Q: What does r2SCAN on HSE06 geometries give for a tin substitutional on hafnium paired with a barium substitutional on hafnium (Sn_Hf–Ba_Hf) in monoclinic HfO2 (space group P2_1/c) (charge -1, spin 1/2, about C1 symmetry, nucleus: Ba with 8 O at 2.38 to 3.21 Å, part of the defect, 4.43 Å from the atom with the most spin) (remark: the isotropic part lacks core polarization)?
A: The isotropic ¹³⁷Ba hyperfine coupling a is 88.4 MHz and the anisotropic ¹³⁷Ba hyperfine parameter b (A∥ = a + 2b) is 26.3 MHz.